Calculated properties

HSE06 predicts that MnIBr₄ in C2/c, No. 15 has a sizes of the largest moments within atomic spheres (Mn) of 4.33 μB and a sizes of the largest moments within atomic spheres (I) of 0.18 μB. HSE06 gives Cs₃Mn₃V₄O₁₆ in P1̄, No. 2 a sizes of the largest moments within atomic spheres (Mn) of 3.35 μB. HSE06 gives Co2PoO3Cl2 in P21/m a sizes of the largest moments within atomic spheres (Co) of 2.58 μB. HSE06 predicts that K₂BeMnCl₆ in R32, No. 155 has a sizes of the largest moments within atomic spheres (Mn) of 4.28 μB. HSE06 predicts that Mg₃₀CoNbO₃₂ in P4/mmm, No. 123 has a sizes of the largest moments within atomic spheres (Co) of 1.87 μB and a sizes of the largest moments within atomic spheres (Nb) of 0.97 μB. HSE06 gives Sr₂Mn(PO₄)(P₂O₇) in P2₁/c, No. 14 a sizes of the largest moments within atomic spheres (Mn) of 3.36 μB. HSE06 predicts that TiTa₃(PO₄)₆ in P1, No. 1 has a sizes of the largest moments within atomic spheres (Ti) of 0.72 μB. HSE06 gives Ag₅PdF₈ in I4̄, No. 82 a sizes of the largest moments within atomic spheres (Ag) of 0.57 μB. HSE06 predicts that RbMn₃O₆ in C2/m, No. 12 has a sizes of the largest moments within atomic spheres (Mn) of 3.36 μB. HSE06 predicts that Mn(OH)Br in C2/m, No. 12 has a sizes of the largest moments within atomic spheres (Mn) of 4.22 μB. HSE06 predicts that GaRhO₄ in P2₁/c, No. 14 has a sizes of the largest moments within atomic spheres (Rh) of 0.82 μB and a sizes of the largest moments within atomic spheres (O) of 0.20 μB. HSE06 predicts that KNa₂ThF₈ in I4̄m2, No. 119 has a sizes of the largest moments within atomic spheres (F) of 0.13 μB.